Computed values

W₅MoIr₅Cu in Pm, #6, vanadium-on-W substitution (site 5 of 5), sublattice concentration 1/10 by HISS -> density of electronic states g(E) within roughly 0.4 eV on either side of the Fermi level 0.454 states/eV per atom
PdAuSb₂ in P-3m1, #164, (10-10) facet, 11.1 Å thick layer by r2SCAN meta-GGA -> surface energy γ 0.6 J m-2